Calculated properties

LAK on r²SCAN geometries gives an O atom (neighbours Zn at 1.96 Å (which has 3 O), Zn at 1.99 Å (4 O), Zn at 2.03 Å (4 O), Zn at 2.28 Å (5 O); 6.05 Å from the defect) at an O vacancy holding one H (charge 0; as H on metal; the missing O was bonded to 1 In and 2 Zn; nearest metals Zn at 1.8 Å, In at 2.2 Å, Zn at 2.5 Å, Zn at 2.8 Å and Zn at 3.0 Å) in a-In–Ga–Zn–O with cation ratio In:Ga:Zn = 1:3:6 (remark: not checked against measurements; a learned potential made the glass; it may ionize in a larger cell; this form is never the stable one in HSE06) a one-third of the trace of the ¹⁷O hyperfine tensor of -45.3 MHz, a smallest-magnitude principal value of the ¹⁷O hyperfine tensor of -39.0 MHz, a principal ¹⁷O HFCC (middle in magnitude) of -39.2 MHz and a ¹⁷O hyperfine coupling Azz (largest-magnitude principal value) of -57.6 MHz.
LAK on r²SCAN geometries predicts that an O atom (neighbours Ga at 1.87 Å (which has 4 O), Ga at 1.89 Å (4 O), Ga at 2.00 Å (4 O); 2.35 Å from the defect) at an O vacancy (charge +1; the missing O was bonded to 1 Ga and 2 Zn; nearest metals Ga at 1.7 Å, Zn at 1.9 Å, Zn at 2.3 Å, Ga at 3.0 Å and Ga at 3.5 Å) in non-crystalline Ga-Zn oxide of metal composition Ga:Zn = 1:2 (remark: not checked against measurements; a learned potential made the glass; this form is never the stable one in HSE06) has a one-third of the trace of the ¹⁷O hyperfine tensor of -84.0 MHz, a smallest-magnitude principal value of the ¹⁷O hyperfine tensor of -69.0 MHz, a principal ¹⁷O HFCC (middle in magnitude) of -69.0 MHz and a ¹⁷O hyperfine coupling Azz (largest-magnitude principal value) of -115 MHz.
LAK on r²SCAN geometries gives an O atom (neighbours Zn at 2.05 Å (which has 4 O), In at 2.14 Å (3 O), In at 2.20 Å (6 O), In at 2.36 Å (6 O); 4.83 Å from the defect) at an O vacancy holding one H (charge 0; as H on metal; the missing O was bonded to 4 Zn; nearest metals Zn at 1.7 Å, Zn at 1.8 Å, Zn at 2.3 Å, Zn at 3.2 Å and Zn at 3.4 Å) in non-crystalline In-Zn oxide of metal composition In:Zn = 1:2 (remark: not checked against measurements; a learned potential made the glass; this form is never the stable one in HSE06) a one-third of the trace of the ¹⁷O hyperfine tensor of -45.3 MHz, a smallest-magnitude principal value of the ¹⁷O hyperfine tensor of -31.2 MHz, a principal ¹⁷O HFCC (middle in magnitude) of -31.7 MHz and a ¹⁷O hyperfine coupling Azz (largest-magnitude principal value) of -72.9 MHz.
LAK on r²SCAN geometries predicts that an O atom (neighbours Ga at 1.87 Å (which has 5 O), Ga at 1.92 Å (5 O), Zn at 1.93 Å (3 O); 1.81 Å from the defect) at an O vacancy holding one H (charge 0; as H on metal; the missing O was bonded to 2 Ga and 1 Zn; nearest metals Ga at 1.9 Å, Ga at 2.0 Å, Zn at 2.1 Å, Ga at 2.6 Å and Zn at 3.1 Å) in amorphous Ga-Zn oxide (Ga:Zn = 2:1) (remark: not checked against measurements; a learned potential made the glass; this form is never the stable one in HSE06) has a one-third of the trace of the ¹⁷O hyperfine tensor of -80.0 MHz, a smallest-magnitude principal value of the ¹⁷O hyperfine tensor of -63.0 MHz, a principal ¹⁷O HFCC (middle in magnitude) of -64.0 MHz and a ¹⁷O hyperfine coupling Azz (largest-magnitude principal value) of -112 MHz.
HSE06 on r²SCAN geometries predicts that an O atom (neighbours Ga at 1.93 Å (which has 5 O), In at 2.27 Å (5 O), In at 2.28 Å (7 O), In at 2.34 Å (6 O); H at 1.87 Å; 1.87 Å from the defect) at interstitial H (charge 0; as H on metal; nearest metals In at 2.1 Å, Ga at 2.7 Å, In at 2.8 Å, In at 3.2 Å and Ga at 3.2 Å) in non-crystalline In-Ga oxide of metal composition In:Ga = 2:1 (remark: a learned potential made the glass; the structure isn't a minimum in HSE06; this form is never the stable one in HSE06) has a one-third of the trace of the ¹⁷O hyperfine tensor of -98.0 MHz, a smallest-magnitude principal value of the ¹⁷O hyperfine tensor of -56.0 MHz, a principal ¹⁷O HFCC (middle in magnitude) of -57.0 MHz and a ¹⁷O hyperfine coupling Azz (largest-magnitude principal value) of -180 MHz.
r2SCAN gives an O atom (neighbours Zn at 1.90 Å (which has 4 O), In at 2.15 Å (5 O), In at 2.16 Å (6 O); 5.32 Å from the defect) at an O vacancy holding one H (charge 0; as H on metal; the missing O was bonded to 1 In and 2 Ga; nearest metals Ga at 1.9 Å, Ga at 1.9 Å, Zn at 3.0 Å, Ga at 3.1 Å and Ga at 3.2 Å) in a-In–Ga–Zn–O with cation ratio In:Ga:Zn = 1:2:1 (remark: not checked against measurements; a learned potential made the glass; this form is never the stable one in HSE06) a one-third of the trace of the ¹⁷O hyperfine tensor of -69.9 MHz, a smallest-magnitude principal value of the ¹⁷O hyperfine tensor of -60.2 MHz, a principal ¹⁷O HFCC (middle in magnitude) of -60.6 MHz and a ¹⁷O hyperfine coupling Azz (largest-magnitude principal value) of -88.9 MHz.
r2SCAN predicts that an O atom (neighbours Ga at 1.93 Å (which has 4 O), In at 2.07 Å (4 O), In at 2.27 Å (6 O), In at 2.51 Å (6 O); 3.47 Å from the defect) at an O vacancy (charge +1; the missing O was bonded to 3 In and 2 Zn; nearest metals In at 2.4 Å, Zn at 2.4 Å, In at 2.5 Å, Zn at 2.5 Å and In at 2.6 Å) in a-In–Ga–Zn–O with cation ratio In:Ga:Zn = 4:1:1 (remark: not checked against measurements; a learned potential made the glass; it may ionize in a larger cell; this form is never the stable one in HSE06) has a one-third of the trace of the ¹⁷O hyperfine tensor of -40.4 MHz, a smallest-magnitude principal value of the ¹⁷O hyperfine tensor of -30.6 MHz, a principal ¹⁷O HFCC (middle in magnitude) of -31.3 MHz and a ¹⁷O hyperfine coupling Azz (largest-magnitude principal value) of -59.4 MHz.
r2SCAN predicts that an O atom (neighbours Ga at 1.88 Å (which has 3 O), In at 2.15 Å (6 O), In at 2.16 Å (5 O); 2.87 Å from the defect) at an O vacancy (charge +1; the missing O was bonded to 1 In and 2 Ga; nearest metals Ga at 1.8 Å, In at 2.0 Å, Ga at 2.2 Å, Zn at 3.4 Å and In at 3.6 Å) in a-In–Ga–Zn–O with cation ratio In:Ga:Zn = 2:1:1 (remark: not checked against measurements; a learned potential made the glass; this form is never the stable one in HSE06) has a one-third of the trace of the ¹⁷O hyperfine tensor of -48.6 MHz, a smallest-magnitude principal value of the ¹⁷O hyperfine tensor of -40.6 MHz, a principal ¹⁷O HFCC (middle in magnitude) of -41.0 MHz and a ¹⁷O hyperfine coupling Azz (largest-magnitude principal value) of -64.3 MHz.
LAK on r²SCAN geometries predicts that an O atom (neighbours Ga at 1.89 Å (which has 4 O), Ga at 1.91 Å (3 O), In at 2.12 Å (5 O); 3.04 Å from the defect) at an O vacancy (charge +1; the missing O was bonded to 1 Ga and 2 Zn; nearest metals Ga at 1.6 Å, Zn at 1.9 Å, Ga at 3.0 Å, Zn at 3.2 Å and Ga at 3.7 Å) in low-density amorphous InGaZnO4 (5.53 g/cm³) (remark: not checked against measurements; a learned potential made the glass; this form is never the stable one in HSE06) has a one-third of the trace of the ¹⁷O hyperfine tensor of -42.9 MHz, a smallest-magnitude principal value of the ¹⁷O hyperfine tensor of -33.2 MHz, a principal ¹⁷O HFCC (middle in magnitude) of -33.3 MHz and a ¹⁷O hyperfine coupling Azz (largest-magnitude principal value) of -62.2 MHz.
r2SCAN gives an O atom (neighbours Zn at 1.85 Å (which has 3 O), Ga at 1.88 Å (4 O), In at 2.27 Å (6 O); 3.18 Å from the defect) at an O vacancy (charge +1; the missing O was bonded to 1 In, 1 Ga and 2 Zn; nearest metals In at 1.6 Å, Zn at 2.3 Å, Zn at 2.5 Å, Ga at 2.7 Å and Zn at 3.5 Å) in a-In–Ga–Zn–O with cation ratio In:Ga:Zn = 1:1:2 (remark: not checked against measurements; a learned potential made the glass; this form is never the stable one in HSE06) a one-third of the trace of the ¹⁷O hyperfine tensor of -16.5 MHz, a smallest-magnitude principal value of the ¹⁷O hyperfine tensor of -2.2 MHz, a principal ¹⁷O HFCC (middle in magnitude) of -2.5 MHz and a ¹⁷O hyperfine coupling Azz (largest-magnitude principal value) of -44.8 MHz.
LAK on r²SCAN geometries predicts that an O atom (neighbours Zn at 2.05 Å (which has 5 O), Zn at 2.08 Å (4 O), In at 2.16 Å (5 O), In at 2.16 Å (5 O); 3.47 Å from the defect) at an O vacancy (charge +1; the missing O was bonded to 2 In and 2 Zn; nearest metals In at 1.8 Å, Zn at 1.8 Å, Zn at 2.4 Å, In at 2.4 Å and Zn at 3.7 Å) in a-In–Ga–Zn–O with cation ratio In:Ga:Zn = 2:1:3 (remark: not checked against measurements; a learned potential made the glass; it may ionize in a larger cell; this form is never the stable one in HSE06) has a one-third of the trace of the ¹⁷O hyperfine tensor of -43.3 MHz, a smallest-magnitude principal value of the ¹⁷O hyperfine tensor of -34.0 MHz, a principal ¹⁷O HFCC (middle in magnitude) of -34.2 MHz and a ¹⁷O hyperfine coupling Azz (largest-magnitude principal value) of -61.8 MHz.
r2SCAN predicts that an O atom (neighbours Zn at 1.91 Å (which has 4 O), Zn at 1.92 Å (3 O), Zn at 1.98 Å (4 O), Zn at 2.03 Å (4 O); 2.33 Å from the defect) with the most spin in its sphere at an O vacancy holding two H (charge +1; as two H on metals; the missing O was bonded to 1 In and 3 Zn; nearest metals In at 1.9 Å, Zn at 2.1 Å, Zn at 2.2 Å, Zn at 2.4 Å and In at 3.3 Å) in amorphous In-Zn oxide (In:Zn = 1:3) (remark: a learned potential made the glass; the structure isn't a minimum in HSE06; this form is never the stable one in HSE06) has a one-third of the trace of the ¹⁷O hyperfine tensor of -36.0 MHz, a smallest-magnitude principal value of the ¹⁷O hyperfine tensor of 5.0 MHz, a principal ¹⁷O HFCC (middle in magnitude) of 5.0 MHz and a ¹⁷O hyperfine coupling Azz (largest-magnitude principal value) of -116 MHz.
LAK on r²SCAN geometries predicts that an O atom (neighbours In at 2.04 Å (which has 4 O), In at 2.22 Å (6 O), In at 2.29 Å (6 O), In at 2.42 Å (6 O); 3.42 Å from the defect) at an O vacancy (charge +1; the missing O was bonded to 4 In; nearest metals In at 2.0 Å, In at 2.2 Å, In at 2.3 Å, In at 2.7 Å and In at 3.4 Å) in amorphous In2O3 (remark: not checked against measurements; a learned potential made the glass; it may ionize in a larger cell; this form is never the stable one in HSE06) has a one-third of the trace of the ¹⁷O hyperfine tensor of -22.5 MHz, a smallest-magnitude principal value of the ¹⁷O hyperfine tensor of -15.4 MHz, a principal ¹⁷O HFCC (middle in magnitude) of -15.7 MHz and a ¹⁷O hyperfine coupling Azz (largest-magnitude principal value) of -36.3 MHz.
r2SCAN predicts that an O atom (neighbours Ga at 1.86 Å (which has 3 O), Zn at 2.01 Å (4 O), Zn at 2.04 Å (4 O), Zn at 2.05 Å (4 O); 2.9 Å from the defect) at an O vacancy (charge +1; the missing O was bonded to 2 Ga and 1 Zn; nearest metals Ga at 1.6 Å, Zn at 2.0 Å, Ga at 2.9 Å, Zn at 3.0 Å and Ga at 3.4 Å) in amorphous Ga-Zn oxide (Ga:Zn = 1:5) (remark: not checked against measurements; a learned potential made the glass; this form is never the stable one in HSE06) has a one-third of the trace of the ¹⁷O hyperfine tensor of -51.1 MHz, a smallest-magnitude principal value of the ¹⁷O hyperfine tensor of -39.0 MHz, a principal ¹⁷O HFCC (middle in magnitude) of -39.3 MHz and a ¹⁷O hyperfine coupling Azz (largest-magnitude principal value) of -75.0 MHz.
LAK on r²SCAN geometries predicts that an O atom (neighbours Ga at 1.83 Å (which has 3 O), Ga at 1.84 Å (4 O), Zn at 2.00 Å (4 O); 3.09 Å from the defect) at an O vacancy (charge +1; the missing O was bonded to 2 Ga and 1 Zn; nearest metals Ga at 1.8 Å, Ga at 1.9 Å, Zn at 2.6 Å, Ga at 3.5 Å and Ga at 3.8 Å) in non-crystalline Ga-Zn oxide of metal composition Ga:Zn = 1:1 (remark: not checked against measurements; a learned potential made the glass; this form is never the stable one in HSE06) has a one-third of the trace of the ¹⁷O hyperfine tensor of -29.4 MHz, a smallest-magnitude principal value of the ¹⁷O hyperfine tensor of -20.7 MHz, a principal ¹⁷O HFCC (middle in magnitude) of -20.9 MHz and a ¹⁷O hyperfine coupling Azz (largest-magnitude principal value) of -46.8 MHz.
HSE06 on r²SCAN geometries predicts that an O atom (neighbours Ga at 1.83 Å (which has 4 O), Ga at 2.05 Å (6 O), Ga at 2.08 Å (4 O), Ga at 2.14 Å (5 O); 2.99 Å from the defect) at an O vacancy (charge +1; the missing O was bonded to 3 Ga; nearest metals Ga at 1.9 Å, Ga at 2.3 Å, Ga at 2.9 Å, Ga at 3.2 Å and Ga at 3.5 Å) in amorphous-phase Ga2O3 (remark: not checked against measurements; a learned potential made the glass; this form is never the stable one in HSE06) has a one-third of the trace of the ¹⁷O hyperfine tensor of -58.5 MHz, a smallest-magnitude principal value of the ¹⁷O hyperfine tensor of -50.1 MHz, a principal ¹⁷O HFCC (middle in magnitude) of -50.1 MHz and a ¹⁷O hyperfine coupling Azz (largest-magnitude principal value) of -75.4 MHz.
r2SCAN predicts that an O atom (neighbours In at 2.23 Å (which has 6 O), In at 2.36 Å (6 O), Zn at 2.38 Å (5 O), In at 2.39 Å (4 O), In at 2.40 Å (6 O); 2.5 Å from the defect) at an O vacancy (charge +1; the missing O was bonded to 2 In and 2 Zn; nearest metals In at 1.7 Å, In at 2.1 Å, Zn at 2.4 Å, Zn at 2.7 Å and Zn at 2.9 Å) in amorphous In-Ga-Zn oxide (In:Ga:Zn = 5:1:6) (remark: not checked against measurements; a learned potential made the glass; it may ionize in a larger cell; this form is never the stable one in HSE06) has a one-third of the trace of the ¹⁷O hyperfine tensor of -45.1 MHz, a smallest-magnitude principal value of the ¹⁷O hyperfine tensor of -33.3 MHz, a principal ¹⁷O HFCC (middle in magnitude) of -33.7 MHz and a ¹⁷O hyperfine coupling Azz (largest-magnitude principal value) of -68.4 MHz.
HSE06 on r²SCAN geometries predicts that an O atom (neighbours In at 2.15 Å (which has 5 O), In at 2.16 Å (6 O), In at 2.19 Å (4 O), In at 2.34 Å (6 O); 3.18 Å from the defect) at an O vacancy (charge +1; the missing O was bonded to 4 In; nearest metals In at 2.2 Å, In at 2.2 Å, In at 2.3 Å, In at 2.3 Å and In at 3.4 Å) in a-In–Ga–Zn–O with cation ratio In:Ga:Zn = 10:1:1 (remark: not checked against measurements; a learned potential made the glass; it may ionize in a larger cell; this form is never the stable one in HSE06) has a one-third of the trace of the ¹⁷O hyperfine tensor of -49.4 MHz, a smallest-magnitude principal value of the ¹⁷O hyperfine tensor of -41.4 MHz, a principal ¹⁷O HFCC (middle in magnitude) of -41.8 MHz and a ¹⁷O hyperfine coupling Azz (largest-magnitude principal value) of -64.9 MHz.
HSE06 on r²SCAN geometries gives an O atom (neighbours In at 2.05 Å (which has 4 O), Zn at 2.06 Å (4 O), In at 2.16 Å (5 O), In at 2.38 Å (6 O); 2.68 Å from the defect) at interstitial H (charge 0; as H on metal; nearest metals Zn at 1.7 Å, Ga at 3.0 Å, Zn at 3.4 Å, In at 3.4 Å and In at 3.5 Å) in a-In–Ga–Zn–O with cation ratio In:Ga:Zn = 2:1:2 (remark: a learned potential made the glass; the structure isn't a minimum in HSE06; this form is never the stable one in HSE06) a one-third of the trace of the ¹⁷O hyperfine tensor of -32.5 MHz, a smallest-magnitude principal value of the ¹⁷O hyperfine tensor of -18.7 MHz, a principal ¹⁷O HFCC (middle in magnitude) of -18.7 MHz and a ¹⁷O hyperfine coupling Azz (largest-magnitude principal value) of -60.1 MHz.
HSE06 on r²SCAN geometries predicts that an O atom (neighbours Zn at 1.94 Å (which has 4 O), Zn at 2.00 Å (4 O), Zn at 2.01 Å (4 O), Zn at 2.04 Å (4 O); 2.44 Å from the defect) at interstitial H (charge 0; as H on metal; nearest metals Zn at 1.7 Å, Zn at 1.8 Å, Zn at 2.9 Å, Zn at 3.2 Å and Zn at 3.2 Å) in amorphous In-Zn oxide (In:Zn = 1:5) (remark: a learned potential made the glass; this form is never the stable one in HSE06) has a one-third of the trace of the ¹⁷O hyperfine tensor of -52.0 MHz, a smallest-magnitude principal value of the ¹⁷O hyperfine tensor of -20.0 MHz, a principal ¹⁷O HFCC (middle in magnitude) of -20.0 MHz and a ¹⁷O hyperfine coupling Azz (largest-magnitude principal value) of -114 MHz.
r2SCAN predicts that an O atom (neighbours Ga at 1.82 Å (which has 3 O), Ga at 1.91 Å (5 O), Zn at 1.97 Å (5 O); 2.67 Å from the defect) at an O vacancy holding one H (charge 0; as H on metal; the missing O was bonded to 2 Ga and 1 Zn; nearest metals Ga at 1.7 Å, Ga at 1.8 Å, Zn at 2.4 Å, Ga at 2.9 Å and Ga at 3.1 Å) in amorphous Ga-Zn oxide (Ga:Zn = 5:1) (remark: not checked against measurements; a learned potential made the glass; this form is never the stable one in HSE06) has a one-third of the trace of the ¹⁷O hyperfine tensor of -27.8 MHz, a smallest-magnitude principal value of the ¹⁷O hyperfine tensor of -14.8 MHz, a principal ¹⁷O HFCC (middle in magnitude) of -15.5 MHz and a ¹⁷O hyperfine coupling Azz (largest-magnitude principal value) of -53.1 MHz.
HSE06 on r²SCAN geometries predicts that an O atom (neighbours Ga at 1.82 Å (which has 3 O), Zn at 2.01 Å (5 O), In at 2.18 Å (6 O), Zn at 2.47 Å (5 O); 2.62 Å from the defect) at an O vacancy holding two H (charge +1; as one H on metal and a hydroxyl; the missing O was bonded to 2 Ga and 2 Zn; nearest metals Zn at 1.7 Å, Ga at 1.9 Å, Ga at 2.3 Å, Zn at 2.5 Å and Ga at 3.4 Å) in amorphous In-Ga-Zn oxide (In:Ga:Zn = 1:3:2) (remark: not checked against measurements; a learned potential made the glass; it may ionize in a larger cell; this form is never the stable one in HSE06) has a one-third of the trace of the ¹⁷O hyperfine tensor of -63.9 MHz, a smallest-magnitude principal value of the ¹⁷O hyperfine tensor of -54.1 MHz, a principal ¹⁷O HFCC (middle in magnitude) of -54.4 MHz and a ¹⁷O hyperfine coupling Azz (largest-magnitude principal value) of -83.4 MHz.
HSE06 on r²SCAN geometries predicts that an O atom (neighbours Ga at 1.86 Å (which has 5 O), Zn at 2.01 Å (4 O), In at 2.19 Å (6 O), In at 2.52 Å (6 O); 2.33 Å from the defect) at interstitial H (charge 0; as H on metal; nearest metals Zn at 1.8 Å, In at 2.0 Å, In at 2.7 Å, Zn at 2.9 Å and Zn at 3.6 Å) in a-In–Ga–Zn–O with cation ratio In:Ga:Zn = 5:1:3 (remark: a learned potential made the glass; the structure isn't a minimum in HSE06; this form is never the stable one in HSE06) has a one-third of the trace of the ¹⁷O hyperfine tensor of -28.9 MHz, a smallest-magnitude principal value of the ¹⁷O hyperfine tensor of -12.3 MHz, a principal ¹⁷O HFCC (middle in magnitude) of -12.5 MHz and a ¹⁷O hyperfine coupling Azz (largest-magnitude principal value) of -61.8 MHz.
HSE06 on r²SCAN geometries gives an O atom (neighbours Ga at 1.90 Å (which has 5 O), Ga at 1.91 Å (4 O), Ga at 1.92 Å (3 O); 3.11 Å from the defect) at an O vacancy (charge +1; the missing O was bonded to 3 Ga; nearest metals Ga at 1.7 Å, Ga at 2.7 Å, Ga at 2.7 Å, Ga at 3.2 Å and Ga at 3.3 Å) in non-crystalline In-Ga oxide of metal composition In:Ga = 1:5 (remark: not checked against measurements; a learned potential made the glass; this form is never the stable one in HSE06) a one-third of the trace of the ¹⁷O hyperfine tensor of -58.8 MHz, a smallest-magnitude principal value of the ¹⁷O hyperfine tensor of -49.7 MHz, a principal ¹⁷O HFCC (middle in magnitude) of -50.0 MHz and a ¹⁷O hyperfine coupling Azz (largest-magnitude principal value) of -76.7 MHz.
LAK on r²SCAN geometries predicts that an O atom (neighbours Zn at 1.99 Å (which has 4 O), Zn at 2.08 Å (5 O), In at 2.17 Å (5 O), Zn at 2.22 Å (4 O); H at 1.99 Å; 1.99 Å from the defect) with the most spin in its sphere at interstitial H (charge 0; as H on metal; nearest metals In at 1.9 Å, Ga at 2.0 Å, Zn at 2.4 Å, In at 3.5 Å and Zn at 3.6 Å) in a-In–Ga–Zn–O with cation ratio In:Ga:Zn = 3:1:1 (remark: a learned potential made the glass; the structure isn't a minimum in HSE06; this form is never the stable one in HSE06) has a one-third of the trace of the ¹⁷O hyperfine tensor of -77.0 MHz, a smallest-magnitude principal value of the ¹⁷O hyperfine tensor of -18.0 MHz, a principal ¹⁷O HFCC (middle in magnitude) of -19.0 MHz and a ¹⁷O hyperfine coupling Azz (largest-magnitude principal value) of -193 MHz.
HSE06 on r²SCAN geometries predicts that an O atom (neighbours Ga at 1.81 Å (which has 3 O), Ga at 1.87 Å (4 O), In at 2.25 Å (5 O); 2.86 Å from the defect) at an O vacancy (charge +1; the missing O was bonded to 2 Ga and 1 Zn; nearest metals Ga at 1.8 Å, Ga at 1.8 Å, Zn at 2.7 Å, Ga at 3.5 Å and Zn at 3.5 Å) in a-In–Ga–Zn–O with cation ratio In:Ga:Zn = 2:3:1 (remark: not checked against measurements; a learned potential made the glass; this form is never the stable one in HSE06) has a one-third of the trace of the ¹⁷O hyperfine tensor of -20.3 MHz, a smallest-magnitude principal value of the ¹⁷O hyperfine tensor of -7.0 MHz, a principal ¹⁷O HFCC (middle in magnitude) of -7.4 MHz and a ¹⁷O hyperfine coupling Azz (largest-magnitude principal value) of -46.5 MHz.
LAK on r²SCAN geometries gives an O atom (neighbours Ga at 1.90 Å (which has 4 O), In at 2.15 Å (5 O), In at 2.15 Å (4 O), Zn at 2.21 Å (5 O); 2.62 Å from the defect) at an O vacancy (charge +1; the missing O was bonded to 1 In and 2 Ga; nearest metals In at 1.4 Å, Ga at 1.8 Å, Ga at 3.2 Å, Ga at 3.3 Å and Ga at 3.4 Å) in a-In–Ga–Zn–O with cation ratio In:Ga:Zn = 1:4:1 (remark: not checked against measurements; a learned potential made the glass; this form is never the stable one in HSE06) a one-third of the trace of the ¹⁷O hyperfine tensor of -41.6 MHz, a smallest-magnitude principal value of the ¹⁷O hyperfine tensor of -30.6 MHz, a principal ¹⁷O HFCC (middle in magnitude) of -30.8 MHz and a ¹⁷O hyperfine coupling Azz (largest-magnitude principal value) of -63.5 MHz.
LAK on r²SCAN geometries predicts that an O atom (neighbours Ga at 1.81 Å (which has 3 O), Ga at 2.04 Å (5 O), In at 2.19 Å (5 O); 2.83 Å from the defect) at an O vacancy (charge +1; the missing O was bonded to 4 Ga; nearest metals Ga at 1.9 Å, Ga at 2.3 Å, Ga at 2.3 Å, Ga at 2.4 Å and Ga at 3.2 Å) in amorphous In-Ga oxide (In:Ga = 1:2) (remark: not checked against measurements; a learned potential made the glass; this form is never the stable one in HSE06) has a one-third of the trace of the ¹⁷O hyperfine tensor of -30.4 MHz, a smallest-magnitude principal value of the ¹⁷O hyperfine tensor of -16.4 MHz, a principal ¹⁷O HFCC (middle in magnitude) of -17.2 MHz and a ¹⁷O hyperfine coupling Azz (largest-magnitude principal value) of -57.5 MHz.
r2SCAN gives an O atom (neighbours Ga at 1.89 Å (which has 4 O), In at 2.08 Å (5 O), In at 2.21 Å (6 O); H at 1.86 Å; 1.86 Å from the defect) at interstitial H (charge 0; as H on metal; nearest metals In at 2.0 Å, In at 2.2 Å, Ga at 2.3 Å, In at 2.5 Å and In at 3.3 Å) in amorphous In-Ga-Zn oxide (In:Ga:Zn = 4:2:3) (remark: a learned potential made the glass; this form is never the stable one in HSE06) a one-third of the trace of the ¹⁷O hyperfine tensor of -74.0 MHz, a smallest-magnitude principal value of the ¹⁷O hyperfine tensor of -39.0 MHz, a principal ¹⁷O HFCC (middle in magnitude) of -39.0 MHz and a ¹⁷O hyperfine coupling Azz (largest-magnitude principal value) of -142 MHz.
r2SCAN predicts that an O atom (neighbours Zn at 1.93 Å (which has 4 O), Zn at 1.93 Å (4 O), Zn at 1.94 Å (3 O); 2.42 Å from the defect) at interstitial H (charge 0; as H on metal; nearest metals Zn at 1.8 Å, Zn at 1.8 Å, Ga at 3.1 Å, In at 3.1 Å and Zn at 3.2 Å) in a-In–Ga–Zn–O with cation ratio In:Ga:Zn = 1:1:4 (remark: a learned potential made the glass; the structure isn't a minimum in HSE06; this form is never the stable one in HSE06) has a one-third of the trace of the ¹⁷O hyperfine tensor of -38.7 MHz, a smallest-magnitude principal value of the ¹⁷O hyperfine tensor of -11.6 MHz, a principal ¹⁷O HFCC (middle in magnitude) of -11.8 MHz and a ¹⁷O hyperfine coupling Azz (largest-magnitude principal value) of -92.7 MHz.
r2SCAN gives an O atom (neighbours Ga at 1.85 Å (which has 4 O), Ga at 1.86 Å (3 O), In at 2.16 Å (5 O); 2.89 Å from the defect) at an O vacancy (charge +1; the missing O was bonded to 3 Ga; nearest metals Ga at 2.0 Å, Ga at 2.0 Å, Ga at 2.4 Å, In at 3.4 Å and Ga at 3.7 Å) in non-crystalline In-Ga oxide of metal composition In:Ga = 1:1 (remark: not checked against measurements; a learned potential made the glass; it may ionize in a larger cell; this form is never the stable one in HSE06) a one-third of the trace of the ¹⁷O hyperfine tensor of -93.0 MHz, a smallest-magnitude principal value of the ¹⁷O hyperfine tensor of -85.0 MHz, a principal ¹⁷O HFCC (middle in magnitude) of -85.0 MHz and a ¹⁷O hyperfine coupling Azz (largest-magnitude principal value) of -108 MHz.
LAK on r²SCAN geometries predicts that an O atom (neighbours Zn at 2.00 Å (which has 4 O), In at 2.12 Å (5 O), In at 2.16 Å (4 O), Zn at 2.49 Å (5 O); 2.7 Å from the defect) at an O vacancy (charge +1; the missing O was bonded to 3 In and 1 Zn; nearest metals Zn at 1.7 Å, In at 2.1 Å, In at 2.4 Å, In at 2.7 Å and In at 3.4 Å) in a-In–Ga–Zn–O with cation ratio In:Ga:Zn = 3:1:2 (remark: not checked against measurements; a learned potential made the glass; it may ionize in a larger cell; this form is never the stable one in HSE06) has a one-third of the trace of the ¹⁷O hyperfine tensor of -61.5 MHz, a smallest-magnitude principal value of the ¹⁷O hyperfine tensor of -45.8 MHz, a principal ¹⁷O HFCC (middle in magnitude) of -46.0 MHz and a ¹⁷O hyperfine coupling Azz (largest-magnitude principal value) of -92.8 MHz.